DFT results

1. α-cristobalite SiO2(101) with a single-silanol density of 4.9 nm⁻², band of the O-H stretch of weakly hydrogen-bonded OH bonded to Si (one mode per cell) at the reacting site before the step O-SiMe3* + SiH(NMe2)3 → O-SiH(NMe2)2* + SiMe3(NMe2) (earlier: SiMe3(NMe2) binds at O-H and loses NMe2 as HNMe2), 1.6 nm² supercell: DFT-PBEsol mean length of the stretching bonds 0.985 Å